We ran r2SCAN+U on Co<sub>3</sub>(PO<sub>4</sub>)<sub>2</sub>·H<sub>2</sub>O (P2<sub>1</sub>/c, #14) and found that its number of electrons in occupied 3d states per Co atom is 7.2, its occupied Co 3d band center relative to the valence band maximum is -2.63 eV, its number of electrons in occupied 1s states per H atom is 0.4, its occupied H 1s band center relative to the valence band maximum is -7.62 eV, its number of electrons in occupied 3p states per P atom is 1.0 and its occupied P 3p band center relative to the valence band maximum is -6.03 eV.
When Ga3 Ru1 Tb1 (Pm-3m, #221) is calculated with DFT-r2SCAN, the terbium 5d density of states at the Fermi energy per eV per terbium atom is 0.34, the ruthenium 4d density of states at the Fermi energy per eV per ruthenium atom is 0.67, the gallium 4s density of states at the Fermi energy per eV per gallium atom is 0.038 and the gallium 4p density of states at the Fermi energy per eV per gallium atom is 0.18.
We ran DFT-r2SCAN on Cl2 F8 K1 (I422, #97) and found that its computed energy gap for the semiconducting spin direction is 4.76 eV.
We ran r2SCAN+U on Mn2 O12 S3 (C2/c, #15) and found that its hole effective mass at 8° from the c axis is 5.9 mₑ, its hole effective mass at 8° from the normal to the bc plane is 26 mₑ and its m<sub>h</sub>* (∥ b) is 27 mₑ.